First-principles data

Q: What does r2SCAN give for FeGaLa₂O₆ (space group R3̄) (remark: not the ground state)?
A: The total magnetic moment per atom is 0.50 μB per atom.

Q: What does PBEsol give for Ta4CN (space group P-3m1)?
A: The C33 is 491.2 GPa, the C44 is 135.8 GPa, the isotropically averaged Drude plasma energy is 5.361 eV, the in-plane Drude plasma frequency is 5.098 eV, the unscreened plasma frequency along c is 5.852 eV and the direction-averaged ρλ is 11.22 10⁻¹⁶ Ω m².

Q: What does r²SCAN+D3(BJ) give for Li2InGaSe4 (space group I-4)?
A: The ε(0) is 8.1.

Q: What does PBEsol give for AlCuMgS₄Zn (space group I4̄)?
A: The bulk elastic modulus is 77 GPa.

Task: estimate the PBEsol result for YAg2Zn2 (space group I4/mmm) (+1.2% biaxial strain in the (110) plane).
Answer: softest optical mode frequency at q = 0 (negative if unstable) 95.29 cm-1

Q: What does PBEsol+SOC give for TiIr5 (space group Cmmm)?
A: The near-Fermi-level density of states (DOS, window half-width ≈ 0.2 eV) is 0.842 states/eV per atom.

Task: estimate the PBEsol result for WPt3 (space group P63/mmc).
Answer: ab-plane electron-phonon resistivity at 300 K 16.48 μΩ cm, phonon-limited resistivity along the c axis at 300 K 47.60 μΩ cm, electron-phonon coupling constant λ 0.294 and electronic MFP λ_e (T = 300 K) 7.452 nm

Q: What does r2SCAN give for MgMn3STe3 (space group C2)?
A: The polycrystalline transverse sound velocity is 1.838 km/s and the θ_D from elastic constants is 200.0 K.

Q: What does LAK give for CdKLiTe₂ (space group P3m1)?
A: The computed direct band gap is 1.585 eV.

Q: What does PBEsol+D3(BJ) give for AsCd₂Sb₃Sn₂ (space group C2) (remark: doubtful: it includes the strain energy of another functional's geometry)?
A: The ΔH_f is 0.07 eV atom⁻¹.

Task: estimate the r2SCAN result for F₆FeV (space group R3̄) (remark: doubtful: the run may have ended in a false, metastable or unconverged electronic or spin state).
Answer: average volume per atom 14.2 Å3/atom

Q: What does HSEsol+SOC give for Ga₃InP₃Sb (space group P3m1) ((112̄0)-plane biaxial strain: +1.6%) (remark: doubtful: so small a gap may close between the k-points)?
A: The computed VBM–CBM gap is 0.10 eV.